Co6BGe2 (space group No. 189), Si_{Ge}, 1 in 6 by r2SCAN meta-GGA => energy of substitution -0.91 eV
ZrBrCl, 2D sheet by DFT (PBEsol) (remark: doubtful) => valence band maximum below the vacuum level 4.00 eV
Pd4Ag3Ga (space group I4/mmm), (100) surface, 8.3 Å film by DFT (PBEsol) => surface formation energy 1.40 J m⁻²
ZrNH (1 1 0) surface (space group No. 216), 3.5 Å film by DFT (PBEsol) => computed E_gap 2.55 eV
SrCa2TeO6 (space group No. 148), N_{O}, 1 in 18 by HSE06 hybrid DFT => a-axis lattice constant 5.937 Å, lattice constant c 14.18 Å, mean nearest-neighbor distance dNN of the dopant site 1.994 Å, ΔV_atom/V_atom 0.886 %
ordered Sn0.25Si0.25Ge0.5 (space group No. 38) by r2SCAN meta-GGA => a-axis lattice constant 4.113 Å, unit-cell edge length b 8.268 Å, lattice constant c 11.71 Å
ordered Si0.5Ge0.25Sn0.25 (space group No. 1), Ge_{Si} (q = 0) (next to 3 Ge and 1 Sn), 32-atom cell, from the pure elements by DFT (PBEsol) => E_f -0.11 eV
Ti12Zn2AlGa (space group Fm-3) by DFT (PBEsol) => volume 15.7 Å³/atom
MgYPd2 (space group No. 123) by HSE06 hybrid DFT (remark: doubtful: it includes the strain energy of another functional's geometry) => formation energy -0.92 eV atom⁻¹
Cs2PdBi2 (0 1 0) surface (space group No. 63), 15.1 Å film by r²SCAN+D3(BJ) => electron affinity (EA) 1.66 eV
Li2SrSe2 (space group P-3m1), (11-20) surface, 6.4 Å film by DFT (PBEsol) => electron affinity (EA) 2.37 eV
Ti4Fe5Ga (1 1 0) surface (space group No. 123), 8.2 Å film by r²SCAN+rVV10 (remark: doubtful: it includes the strain energy of another functional's geometry) => surface formation energy 2.31 J m⁻²